crystal, symmetry, theory, result
CsCuZrTeSe2, Cmcm, r2SCAN+rVV10, density 5.46 g/cm³; energy above competing phases 22 meV/atom; cohesive energy 4.34 eV/atom
IrZn₂In, Fm-3m, r2SCAN, density 11.80 g/cm³; energy above competing phases 278 meV/atom; cohesive energy 3.11 eV/atom; states at Fermi level 0.34 per eV per atom
RbFeCl₃, I4/mcm, r2SCAN, density 3.38 g/cm³; energy above competing phases 10 meV/atom; cohesive energy 3.46 eV/atom
La₂SnTe₃, P-4m2, r2SCAN, density 6.71 g/cm³; energy above competing phases 59 meV/atom; cohesive energy 4.50 eV/atom; states at Fermi level 0.05 per eV per atom